DFT results

crystal	space group	method	mean atomic volume [Å³ per atom]
cubic Ba2TiPtO6	No. 225	r2SCAN	12.9